Ni3Ru4Rh (space group P2/m, no. 10) | HSE06 | bulk modulus K: 287 GPa